Calculated properties

Task: estimate the r2SCAN+rVV10 result for orthorhombic CaTiO$_{3}$(001)/cubic SrTiO$_{3}$(110), lattice match 2.
Answer: work of separation W$_{sep}$ 2.79 J/m^2, shortest distance across the interface 1.95 Å and dipole-induced potential shift at the interface -0.278 eV

Task: estimate the r2SCAN+rVV10 result for an Ag(111) coating on TiC(001).
Answer: work of separation W$_{sep}$ 1.66 J/m^2, work of adhesion (limited to the metal's work of cohesion) 1.66 J/m^2, θ$_{c}$ 70.2 degrees and interfacial separation 2.33 Å

Q: What does r2SCAN+rVV10 give for Zr(0001) on YF3(010) (β-YF3 structure) (remark: this method failed a lab check: a work of adhesion's change between two substrates)?
A: The work of separation W$_{sep}$ is 0.840 J/m^2, the work of adhesion (limited to the metal's work of cohesion) is 0.844 J/m^2 and the θ$_{c}$ is 125 degrees.

Q: What does r2SCAN+rVV10 give for P-3m1 Sb2Te(0001) on C2/m HgCdO2(010) (remark: this method failed a lab check: work of separation)?
A: The work of separation W$_{sep}$ is 0.467 J/m^2.

Task: estimate the r2SCAN+rVV10 result for cubic BP(111)A/4H SiC(0001)B, lattice match 2.
Answer: work of separation W$_{sep}$ 5.72 J/m^2, shortest distance across the interface 1.69 Å and dipole-induced potential shift at the interface 0.449 eV

Task: estimate the r2SCAN+rVV10 result for tetragonal Nd$_{2}$O$_{2}$Te(103)/cubic PbS(100).
Answer: work of separation W$_{sep}$ 0.893 J/m^2, shortest distance across the interface 2.45 Å and dipole-induced potential shift at the interface -0.250 eV

Task: estimate the r2SCAN+rVV10 result for α-Li$_{2}$O(111)/tetragonal SrCu$_{2}$O$_{2}$(100).
Answer: work of separation W$_{sep}$ 0.889 J/m^2, shortest distance across the interface 1.90 Å and dipole-induced potential shift at the interface -0.726 eV

Q: What does r2SCAN+rVV10 give for R-3m CdCl2(0001) on P63/mmc YSF(0001)?
A: The work of separation W$_{sep}$ is 0.412 J/m^2, the shortest distance across the interface is 2.41 Å and the dipole-induced potential shift at the interface is -0.0352 eV.

Task: estimate the r2SCAN+rVV10 result for cubic AgCl(100)/monoclinic NdS$_{2}$(100).
Answer: work of separation W$_{sep}$ 1.05 J/m^2, shortest distance across the interface 2.50 Å and dipole-induced potential shift at the interface -0.0833 eV

Task: estimate the r2SCAN+rVV10 result for hexagonal Cd(0001)/fcc Cu(111).
Answer: work of separation W$_{sep}$ 1.95 J/m^2, shortest distance across the interface 2.67 Å and junction contact potential -1.03 eV

Q: What does r2SCAN+rVV10 give for C2/m Ga2O3(100) on P42/mnm SnO2(101)?
A: The work of separation W$_{sep}$ is 1.56 J/m^2, the shortest distance across the interface is 1.87 Å and the dipole-induced potential shift at the interface is -0.574 eV.

Task: estimate the r2SCAN+rVV10 result for tetragonal NbPd$_{3}$(001)/cubic SrTiO$_{3}$(100) (remark: this method failed a lab check: work of separation).
Answer: work of separation W$_{sep}$ 2.56 J/m^2

Q: What does r2SCAN+rVV10 give for cubic CdTe(100)/tetragonal TeO$_{2}$(101)?
A: The work of separation W$_{sep}$ is 0.412 J/m^2, the shortest distance across the interface is 2.21 Å and the dipole-induced potential shift at the interface is 0.344 eV.

Task: estimate the r2SCAN+rVV10 result for a Ni(001) coating on SnO$_{2}$(110) (remark: this method failed a lab check: a work of adhesion's change between two substrates).
Answer: work of separation W$_{sep}$ 2.04 J/m^2, work of adhesion (limited to the metal's work of cohesion) 2.04 J/m^2 and θ$_{c}$ 108 degrees

Task: estimate the r2SCAN+rVV10 result for a Mo(110) coating on Nb$_{2}$C(0001).
Answer: work of separation W$_{sep}$ 5.32 J/m^2, work of adhesion (limited to the metal's work of cohesion) 5.32 J/m^2, θ$_{c}$ 54.7 degrees and interfacial separation 2.41 Å

Q: What does r2SCAN+rVV10 give for an Ag(111) coating on VC(001)?
A: The work of separation W$_{sep}$ is 1.67 J/m^2, the work of adhesion (limited to the metal's work of cohesion) is 1.67 J/m^2, the θ$_{c}$ is 69.4 degrees and the interfacial separation is 2.40 Å.

Q: What does r2SCAN+rVV10 give for cubic LiCl(100)/monoclinic La$_{2}$SiO$_{5}$(100)?
A: The work of separation W$_{sep}$ is 0.776 J/m^2, the shortest distance across the interface is 1.86 Å and the dipole-induced potential shift at the interface is 0.836 eV.

Q: What does r2SCAN+rVV10 give for RuAl(110) on C-ended W2C(110) (ζ-Fe2N structure)?
A: The work of separation W$_{sep}$ is 3.80 J/m^2, the work of adhesion (limited to the metal's work of cohesion) is 3.80 J/m^2, the θ$_{c}$ is 66.1 degrees and the interfacial separation is 1.79 Å.

Q: What does r2SCAN+rVV10 give for cubic CaF$_{2}$(111)/palmierite-type Sr$_{3}$V$_{2}$O$_{8}$(0001), lattice match 2?
A: The work of separation W$_{sep}$ is 0.604 J/m^2, the shortest distance across the interface is 2.29 Å and the dipole-induced potential shift at the interface is 1.70 eV.

Q: What does r2SCAN+rVV10 give for face-centered cubic Pt(111)/monoclinic MoO$_{2}$(100), lattice match 3?
A: The work of separation W$_{sep}$ is 2.09 J/m^2, the shortest distance across the interface is 2.05 Å and the junction contact potential is 1.50 eV.

Q: What does r2SCAN+rVV10 give for P-4m2 InGaAs2(100) [zincblende (110)] on C2/c Ba2ZnO3(010)?
A: The work of separation W$_{sep}$ is 0.545 J/m^2, the shortest distance across the interface is 2.08 Å and the dipole-induced potential shift at the interface is 2.16 eV.

Task: estimate the r2SCAN+rVV10 result for P-3m1 Ta2C(01-11) on P63mc InN(11-20) (remark: this method failed a lab check: work of separation).
Answer: work of separation W$_{sep}$ 3.31 J/m^2

Task: estimate the r2SCAN+rVV10 result for Fm-3m Ba2MgWO6(100) on Pnma YCuS2(100).
Answer: work of separation W$_{sep}$ 0.916 J/m^2, shortest distance across the interface 2.25 Å and dipole-induced potential shift at the interface -2.02 eV

Task: estimate the r2SCAN+rVV10 result for cubic NaBr(110)/tetragonal KAgO(110).
Answer: work of separation W$_{sep}$ 0.292 J/m^2, shortest distance across the interface 2.28 Å and dipole-induced potential shift at the interface 0.970 eV

Task: estimate the r2SCAN+rVV10 result for body-centered cubic Li(110)/hexagonal Sc$_{5}$Si$_{3}$(10-10).
Answer: work of separation W$_{sep}$ 1.76 J/m^2, shortest distance across the interface 2.58 Å and junction contact potential -1.32 eV

Task: estimate the r2SCAN+rVV10 result for face-centered cubic Pt(100)/CuAu-I-type MnPt(001), lattice match 2.
Answer: work of separation W$_{sep}$ 6.03 J/m^2, shortest distance across the interface 2.66 Å and junction contact potential 1.29 eV

Q: What does r2SCAN+rVV10 give for Pnma MoO3(100) on F-43m CdS(100)?
A: The work of separation W$_{sep}$ is 0.285 J/m^2, the shortest distance across the interface is 2.49 Å and the dipole-induced potential shift at the interface is 1.36 eV.

Q: What does r2SCAN+rVV10 give for cubic Laves phase ScNi$_{2}$(100)/rhombohedral CdCl$_{2}$(0001) (remark: this method failed a lab check: work of separation)?
A: The work of separation W$_{sep}$ is 0.623 J/m^2.

Q: What does r2SCAN+rVV10 give for cubic CaF$_{2}$(110)/tetragonal PrOI(001)?
A: The work of separation W$_{sep}$ is 0.213 J/m^2, the shortest distance across the interface is 3.35 Å and the dipole-induced potential shift at the interface is -0.0415 eV.

Task: estimate the r2SCAN+rVV10 result for rutile-type RuO$_{2}$(100)/cubic ThO$_{2}$(110) (remark: this method failed a lab check: work of separation).
Answer: work of separation W$_{sep}$ 1.02 J/m^2

Task: estimate the r2SCAN+rVV10 result for cubic SrTiO$_{3}$(100)/cubic LaAlO$_{3}$(100), lattice match 2.
Answer: work of separation W$_{sep}$ 2.91 J/m^2, shortest distance across the interface 1.84 Å and dipole-induced potential shift at the interface -2.53 eV

Task: estimate the r2SCAN+rVV10 result for cubic RbF(100)/cubic Na$_{2}$S(111), lattice match 2.
Answer: work of separation W$_{sep}$ 0.403 J/m^2, shortest distance across the interface 2.27 Å and dipole-induced potential shift at the interface -1.03 eV